Simulation summary

We ran r2SCAN+rVV10 on Cs$_{2}$I$_{4}$InNa in P2/m and found that its distance to the next valence band is 1.21 eV.